rhombohedral Mn5O8 in #166, double counting: following, kelvin: 600
functional: PBEsol+DMFT at 600 K, paramagnetic
remark: probably too wide
DMFT-calculated electronic gap of the paramagnet: 2.5 eV